HSE06 hybrid DFT run on C20H20CuF6N4P in I-4 finished: calculated Eg = 3.29 eV